First-principles data

Formula, System, Functional, Remark, Initial-state O 1s core-level binding energy shift relative to the O average in the defect-free film [eV], "O 1s binding energy shift in the initial-state approximation, relative to the same atom without the defect [eV]"
a-In–Ga–Zn–O with cation ratio In:Ga:Zn = 10:1:1, "O atom (bonded to 3 In and 1 Ga; 2.97 Å from the defect) at interstitial H (charge -1; as a hydroxyl; nearest metals In at 2.6 Å, In at 2.7 Å, In at 2.7 Å, In at 2.8 Å and In at 2.9 Å)", r2SCAN, "not checked against measurements; a learned potential made the glass; it may ionize in a larger cell; metals trap two of the electrons, and in HSE06 such forms are almost never as stable as charge +1; without the cell's charged background, about 0.2 eV higher per unit of positive charge; with the core hole its sign may differ", 0.15, -0.02
amorphous Ga-Zn mixed oxide with a molar Ga-to-Zn ratio of 1:2, "O atom (bonded to 1 Ga and 3 Zn; to 4 Zn without the defect; 2.38 Å from the defect) at an O vacancy (charge 0; the missing O was bonded to 2 Ga and 1 Zn; nearest metals Ga at 1.6 Å, Ga at 1.6 Å, Zn at 2.9 Å, Zn at 3.4 Å and Zn at 3.4 Å)", r2SCAN, not checked against measurements; a learned potential made the glass; includes a lasting rearrangement of the glass; with the core hole its sign may differ, 0.47, 0.43
a-InGaZnO4 obtained at a quenching rate of 270 K ps⁻¹, "O atom (bonded to 2 In and 2 Zn; to 3 In and 1 Zn without the defect; 3.96 Å from the defect) at an O vacancy holding two H (charge 0; as two H on metals; the missing O was bonded to 2 In and 1 Ga; nearest metals Ga at 1.8 Å, In at 2.3 Å, Zn at 2.8 Å, In at 2.9 Å and Zn at 3.5 Å)", r2SCAN, not checked against measurements; a learned potential made the glass; includes a lasting rearrangement of the glass; with the core hole its sign may differ, -0.22, -0.11
a-In–Ga–Zn–O with cation ratio In:Ga:Zn = 4:2:3, "O atom (bonded to 2 In and 2 Zn; 3.74 Å from the defect) at an O vacancy holding two H (charge +2; as one H on metal and a hydroxyl; the missing O was bonded to 2 In and 2 Ga; nearest metals Ga at 1.8 Å, Ga at 2.2 Å, In at 2.4 Å, In at 2.5 Å and Zn at 3.5 Å)", r2SCAN, "not checked against measurements; a learned potential made the glass; without the cell's charged background, about 0.2 eV higher per unit of positive charge; with the core hole its sign may differ", -0.12, 0.24
amorphous In-Zn oxide (In:Zn = 1:5), "O atom (bonded to 1 In and 3 Zn; 2.78 Å from the defect) at an O vacancy (charge +2; the missing O was bonded to 4 Zn; nearest metals Zn at 2.0 Å, Zn at 2.4 Å, Zn at 2.4 Å, Zn at 2.5 Å and Zn at 3.2 Å)", r2SCAN, "not checked against measurements; a learned potential made the glass; includes a lasting rearrangement of the glass; without the cell's charged background, about 0.2 eV higher per unit of positive charge; with the core hole its sign may differ", 0.50, 0.31
amorphous Ga-Zn mixed oxide with a molar Ga-to-Zn ratio of 1:1, "O atom (bonded to 3 Ga; 2.94 Å from the defect) at an O vacancy (charge 0; the missing O was bonded to 2 Ga and 1 Zn; nearest metals Ga at 1.4 Å, Zn at 1.8 Å, Ga at 2.1 Å, Ga at 3.3 Å and Zn at 3.3 Å)", r2SCAN, not checked against measurements; a learned potential made the glass; with the core hole its sign may differ, 0.51, -0.35
amorphous In-Zn mixed oxide with a molar In-to-Zn ratio of 1:3, "O atom (bonded to 1 In and 3 Zn; 2.91 Å from the defect) at interstitial H (charge -1; as H on metal; nearest metals Zn at 1.7 Å, Zn at 1.8 Å, Zn at 2.5 Å, Zn at 2.6 Å and Zn at 3.0 Å)", r2SCAN, "not checked against measurements; a learned potential made the glass; usually not the lowest form at this charge; includes a lasting rearrangement of the glass; without the cell's charged background, about 0.2 eV higher per unit of positive charge; with the core hole its sign may differ", -0.17, 0.03
amorphous In-Ga oxide (In:Ga = 1:5), "O atom (bonded to 1 In and 2 Ga; 2.71 Å from the defect) at an O vacancy holding two H (charge 0; as two H on metals; the missing O was bonded to 1 In and 3 Ga; nearest metals Ga at 2.1 Å, Ga at 2.1 Å, In at 2.3 Å, Ga at 2.8 Å and In at 3.5 Å)", r2SCAN, not checked against measurements; a learned potential made the glass; with the core hole its sign may differ, 0.28, -0.34
amorphous In-Ga-Zn oxide (In:Ga:Zn = 1:1:2), "O atom (bonded to 1 In, 2 Ga and 1 Zn; 3.98 Å from the defect) at interstitial H (charge +1; as a hydroxyl; nearest metals Zn at 2.6 Å, In at 2.6 Å, In at 2.8 Å, Zn at 2.8 Å and Ga at 3.0 Å)", r2SCAN, "not checked against measurements; a learned potential made the glass; without the cell's charged background, about 0.2 eV higher per unit of positive charge; with the core hole its sign may differ", 0.22, -0.37
a-In–Ga–Zn–O with cation ratio In:Ga:Zn = 5:1:6, "O atom (bonded to 1 In and 3 Zn; 2.70 Å from the defect) at interstitial H (charge -1; as a hydroxyl; nearest metals Zn at 2.4 Å, Zn at 2.5 Å, In at 2.6 Å, In at 2.6 Å and In at 3.1 Å)", r2SCAN, "not checked against measurements; a learned potential made the glass; it may ionize in a larger cell; metals trap two of the electrons, and in HSE06 such forms are almost never as stable as charge +1; includes a lasting rearrangement of the glass; without the cell's charged background, about 0.2 eV higher per unit of positive charge; with the core hole its sign may differ", -0.31, -0.29
a-In–Ga–Zn–O with cation ratio In:Ga:Zn = 1:3:2, "O atom (bonded to 1 In, 1 Ga and 1 Zn; 3.92 Å from the defect) at interstitial H (charge -1; as H on metal; nearest metals Zn at 1.8 Å, In at 1.8 Å, Ga at 2.6 Å, Zn at 2.9 Å and Zn at 3.0 Å)", r2SCAN, "not checked against measurements; a learned potential made the glass; usually not the lowest form at this charge; without the cell's charged background, about 0.2 eV higher per unit of positive charge; with the core hole its sign may differ", -0.61, -0.25
a-In–Ga–Zn–O with cation ratio In:Ga:Zn = 1:3:6, "O atom (bonded to 1 Ga and 2 Zn; 3.08 Å from the defect) at an O vacancy (charge 0; the missing O was bonded to 1 Ga and 3 Zn; nearest metals Zn at 1.4 Å, Zn at 1.6 Å, Zn at 2.0 Å, Ga at 2.5 Å and Zn at 2.9 Å)", r2SCAN, not checked against measurements; a learned potential made the glass; with the core hole its sign may differ, -0.38, -0.06
a-In–Ga–Zn–O with cation ratio In:Ga:Zn = 2:1:1, "O atom (bonded to 1 In, 1 Ga and 1 Zn; 3.93 Å from the defect) at interstitial H (charge +1; as a hydroxyl; nearest metals Zn at 2.4 Å, In at 2.6 Å, Zn at 2.6 Å, Ga at 2.7 Å and In at 2.8 Å)", r2SCAN, "not checked against measurements; a learned potential made the glass; includes a lasting rearrangement of the glass; without the cell's charged background, about 0.2 eV higher per unit of positive charge; with the core hole its sign may differ", 0.08, -0.27
In2O3 (amorphous), "O atom (bonded to 4 In; 3.17 Å from the defect) at an O vacancy holding one H (charge +1; as H on metal; the missing O was bonded to 3 In; nearest metals In at 2.0 Å, In at 2.2 Å, In at 2.5 Å, In at 3.2 Å and In at 3.7 Å)", r2SCAN, "not checked against measurements; a learned potential made the glass; without the cell's charged background, about 0.2 eV higher per unit of positive charge; with the core hole its sign may differ", 0.27, 0.03
amorphous In-Ga-Zn oxide (In:Ga:Zn = 2:1:2), "O atom (neighbours Zn at 1.98 Å (which has 4 O), Zn at 2.00 Å (4 O), In at 2.09 Å (5 O), Zn at 2.16 Å (5 O); 2.48 Å from the defect) at interstitial H (charge -1; as H on metal; nearest metals Zn at 1.5 Å, Zn at 1.9 Å, Zn at 2.3 Å, In at 2.7 Å and Zn at 3.3 Å)", r2SCAN, "not checked against measurements; a learned potential made the glass; usually not the lowest form at this charge; includes a lasting rearrangement of the glass; without the cell's charged background, about 0.2 eV higher per unit of positive charge; with the core hole its sign may differ", -0.44, -0.87
amorphous In-Ga oxide (In:Ga = 1:1), "O atom (neighbours Ga at 1.83 Å (which has 4 O), In at 2.05 Å (5 O), In at 2.19 Å (6 O); 2.9 Å from the defect) at an O vacancy (charge 0; the missing O was bonded to 3 In; nearest metals In at 1.7 Å, In at 1.9 Å, In at 2.6 Å, Ga at 3.4 Å and Ga at 3.5 Å)", r2SCAN, not checked against measurements; a learned potential made the glass; with the core hole its sign may differ, -0.19, 0.36